ferroelectric LiNbO₃ (space group R3c, #161) was studied in r2SCAN meta-GGA, where its elastic stiffness coefficient c44 equals 58.78 GPa, its Poisson's ratio (Voigt–Reuss–Hill average) equals 0.260, its polycrystalline longitudinal sound velocity equals 6.662 km/s, its shear sound speed (polycrystalline) equals 3.796 km/s and its Debye temperature derived from elastic moduli equals 572.2 K. Measurements on it find a C44 of 60 GPa (single crystal), a Poisson's ratio of 0.261 (trigonal, single crystal, 298 K, Hill average of single-crystal constants, adiabatic, ultrasonic pulse), a longitudinal speed of sound of 6.672 km/s (trigonal, single crystal, 298 K, Hill average of single-crystal constants, adiabatic, ultrasonic pulse), a transverse speed of sound of 3600 m/s (single crystal, quasi-shear wave, about 5 deg from Z axis in Y-Z plane) and a Debye temperature of 572.2 K (298 K, from elastic constants, Hill average from single-crystal elastic constants, ultrasonic pulse). rhombohedral In₂PSb (space group R-3m, #166) was studied in SevenNet-l3i5 (machine-learned potential), where its elastic stiffness coefficient c44 equals 27.87 GPa, its Poisson's ratio (Voigt–Reuss–Hill average) equals 0.364, its polycrystalline longitudinal sound velocity equals 3.619 km/s, its shear sound speed (polycrystalline) equals 1.672 km/s and its Debye temperature derived from elastic moduli equals 191.6 K. InGa2Al2As5 (space group I-4m2) was studied in PET-OMAD-S (machine-learned potential), where its elastic stiffness coefficient c44 equals 43.02 GPa. Within PET-OMat-S (machine-learned potential), rhombohedral Ga₃Al₂NP₄ (space group R3m, #160) is found to have an elastic stiffness coefficient c44 of 42.65 GPa. Within SevenNet-0+D3(BJ) (machine-learned potential), rhombohedral TiSi₆C₇ (space group R3m, #160) is found to have an elastic stiffness coefficient c44 of 63.21 GPa and a Poisson's ratio (Voigt–Reuss–Hill average) of 0.312. hexagonal IrCu (space group P-6m2, #187) was studied in MACE-MPA-0 (machine-learned potential), where its elastic stiffness coefficient c44 equals 67.06 GPa, its Poisson's ratio (Voigt–Reuss–Hill average) equals 0.333, its polycrystalline longitudinal sound velocity equals 4.804 km/s, its shear sound speed (polycrystalline) equals 2.404 km/s and its Debye temperature derived from elastic moduli equals 338.4 K. Ag2HgSiTe4 (space group I-42m) was studied in DFT-LDA (remark: doubtful), where its elastic stiffness coefficient c44 equals 23.56 GPa, its Poisson's ratio (Voigt–Reuss–Hill average) equals 0.369, its polycrystalline longitudinal sound velocity equals 3.354 km/s, its shear sound speed (polycrystalline) equals 1.526 km/s and its Debye temperature derived from elastic moduli equals 165.9 K. Within PET-OMat-S+D3(BJ) (machine-learned potential), rhombohedral PbHgTe₂ (space group R3m, #160) is found to have an elastic stiffness coefficient c44 of 4.94 GPa and a Poisson's ratio (Voigt–Reuss–Hill average) of 0.337. Within rigid-ion Morse (force field), Ba3SnO5 (space group I4/mcm) is found to have an elastic stiffness coefficient c44 of 38.90 GPa and a largest normal-mode wavenumber at the simulation cell's Brillouin-zone center of 782.9 cm^-1. trigonal K₂Pb₇ (space group P-3m1, #164) was studied in PET-OMAD-S (machine-learned potential) (remark: doubtful: it relaxed to a cell whose proportions differ from the given one's by over 8%), where its elastic stiffness coefficient c44 equals 3.33 GPa. trigonal TiMoC (space group P3m1, #156) was studied in GGA-PBE, where its elastic stiffness coefficient c44 equals 13.69 GPa. Within PET-OMat-S (machine-learned potential), trigonal Sn₂GeSi (space group P3m1, #156) is found to have an elastic stiffness coefficient c44 of 21.95 GPa, a Poisson's ratio (Voigt–Reuss–Hill average) of 0.270 and an empirical Vickers hardness estimate of 3.868 GPa.